{"compound": "SnSi6Ge7", "space_group": "C2", "system": "(100)-plane biaxial strain: -1%", "method": "PBEsol", "energy relative to the unstrained cell [meV/atom]": 2.098, "mean in-plane stress, positive in tension [GPa]": -1.538}
{"compound": "ordered LiTa0.5Nb0.5O3", "space_group": "R-3", "system": "(0001)-plane biaxial strain: -1.5%", "method": "PBE", "energy relative to the unstrained cell [meV/atom]": 4.196, "mean in-plane stress, positive in tension [GPa]": -3.837}
{"compound": "Ta3AlC2", "space_group": "P6_3/mmc", "system": "(10-10)-plane biaxial strain: +2.4%", "method": "PET-OMat-S (machine-learned potential)", "energy relative to the unstrained cell [meV/atom]": 19.16, "mean in-plane stress, positive in tension [GPa]": 9.154}
{"compound": "ordered Ni3Ga0.5Al0.5", "space_group": "P4/mmm", "system": "(001)-plane biaxial strain: -1.5%", "method": "PET-OMat-S (machine-learned potential)", "energy relative to the unstrained cell [meV/atom]": 3.451, "mean in-plane stress, positive in tension [GPa]": -3.407}
{"compound": "Ni3Zn3Sn2", "space_group": "Pmm2", "system": "-1% uniaxial strain parallel to [001]", "method": "MACE-MPA-0 (machine-learned potential)", "energy relative to the unstrained cell [meV/atom]": 0.261, "uniaxial stress, positive in tension [GPa]": -0.575}
{"compound": "ordered Mg0.5Zn0.5HfO3", "space_group": "R3", "system": "(0001)-plane biaxial strain: -0.8%", "method": "PET-OMAD-S (machine-learned potential)", "energy relative to the unstrained cell [meV/atom]": 1.746, "mean in-plane stress, positive in tension [GPa]": -3.065}
{"compound": "ordered Ba0.5Sr0.5TiO3", "space_group": "Imm2", "system": "(001)-plane biaxial strain: -1.5%", "method": "rigid-ion Morse (force field)", "remark": "doubtful", "energy relative to the unstrained cell [meV/atom]": 6.327, "mean in-plane stress, positive in tension [GPa]": -5.549}
{"compound": "WMo2GeSi5", "space_group": "Cm", "system": "-1.2% uniaxial strain parallel to [010]", "method": "MACE-MPA-0 (machine-learned potential)", "energy relative to the unstrained cell [meV/atom]": 3.189, "uniaxial stress, positive in tension [GPa]": -6.180}
{"compound": "BN", "space_group": "F-43m", "system": "(001)-plane biaxial strain: -1%", "method": "GFN1-xTB (tight binding)", "energy relative to the unstrained cell [meV/atom]": 3.162, "mean in-plane stress, positive in tension [GPa]": -8.723}
{"compound": "ordered Cd0.2Hg0.2Zn0.6S", "space_group": "R3m", "system": "(0001)-plane biaxial strain: -0.8%", "method": "Stillinger-Weber (force field)", "energy relative to the unstrained cell [meV/atom]": 1.233, "mean in-plane stress, positive in tension [GPa]": -1.134}
{"compound": "Na3As-type Rb3Sb", "system": "-1.5% uniaxial strain parallel to [1-100]", "method": "revPBE+D3", "energy relative to the unstrained cell [meV/atom]": 0.467, "uniaxial stress, positive in tension [GPa]": -0.215}
{"compound": "MgAl2O4", "space_group": "R3m", "system": "-1.5% biaxial strain in the (0001) plane, other dimensions held", "method": "PET-MAD-S 1.6 (machine-learned potential)", "energy relative to the unstrained cell [meV/atom]": 6.602, "mean in-plane stress, positive in tension [GPa]": -7.749}
{"compound": "rock-salt AgCl", "space_group": "Fm-3m", "system": "+2% biaxial strain in the (001) plane", "method": "PET-OMat-S (machine-learned potential)", "energy relative to the unstrained cell [meV/atom]": 1.647, "mean in-plane stress, positive in tension [GPa]": 0.564}
{"compound": "ordered Si0.5Sn0.5", "space_group": "Pmma", "system": "(100) plane strained biaxially by -3.6%, remaining dimensions unchanged", "method": "GFN1-xTB (tight binding)", "energy relative to the unstrained cell [meV/atom]": 38.70, "mean in-plane stress, positive in tension [GPa]": -6.822}
{"compound": "ordered Sn0.5Ge0.5", "space_group": "Pm", "system": "under +1.12% shear between [010] and [001]", "method": "GFN1-xTB (tight binding)", "energy relative to the unstrained cell [meV/atom]": 0.255, "shear stress [GPa]": 0.246}
{"compound": "TiO2", "space_group": "P6222", "system": "+1% biaxial strain in the (10-10) plane", "method": "Buckingham (force field)", "energy relative to the unstrained cell [meV/atom]": 0.780, "mean in-plane stress, positive in tension [GPa]": 0.596}
{"compound": "GeSi3C", "space_group": "Cm", "system": "(001)-plane biaxial strain: +3%", "method": "PBEsol", "remark": "doubtful", "energy relative to the unstrained cell [meV/atom]": 19.22}
{"compound": "GeSc2Se2Te2", "space_group": "I-4m2", "system": "(001) plane strained biaxially by -3.6%, remaining dimensions unchanged", "method": "PET-OMat-S (machine-learned potential)", "energy relative to the unstrained cell [meV/atom]": 35.23, "mean in-plane stress, positive in tension [GPa]": -6.535}
{"compound": "Ti3Pb", "space_group": "P6_3/mmc", "system": "(0001) plane strained biaxially by +3.6%, remaining dimensions unchanged", "method": "SevenNet-0 (machine-learned potential)", "energy relative to the unstrained cell [meV/atom]": 27.52, "mean in-plane stress, positive in tension [GPa]": 5.820}
{"compound": "K2BrI", "space_group": "P4/mmm", "system": "+4.5% shear strain between [100] and [001]", "method": "PBE", "energy relative to the unstrained cell [meV/atom]": 0.384, "shear stress [GPa]": 0.074}
{"compound": "InAlO3", "space_group": "R3m", "system": "+1.6% uniaxial strain parallel to [0001]", "method": "PBE", "energy relative to the unstrained cell [meV/atom]": 1.970, "uniaxial stress, positive in tension [GPa]": 3.713}
{"compound": "T-La2CuO4", "space_group": "I4/mmm", "system": "+3% biaxial strain in the (001) plane", "method": "PBE", "energy relative to the unstrained cell [meV/atom]": 15.67, "mean in-plane stress, positive in tension [GPa]": 5.885}
{"compound": "Al3PAs2", "space_group": "I-4m2", "system": "+3.6% uniaxial strain parallel to [001]", "method": "PET-OMat-S (machine-learned potential)", "energy relative to the unstrained cell [meV/atom]": 7.210, "uniaxial stress, positive in tension [GPa]": 2.963}
{"compound": "tetragonal CsAuCl3 perovskite", "space_group": "I4/mmm", "system": "+0.8% uniaxial strain along [001]", "method": "MACE-MPA-0+D3(BJ) (machine-learned potential)", "energy relative to the unstrained cell [meV/atom]": 0.244, "uniaxial stress, positive in tension [GPa]": 0.316}